Computed values

Compound & Space group & Case & Functional & Lowest optical phonon frequency at Γ (imaginary shown as negative) [cm-1] \\
\hline
HfZr2 & P6/mmm & -1.5% biaxial strain in the (0001) plane, other dimensions held & AM05 & 84.98 \\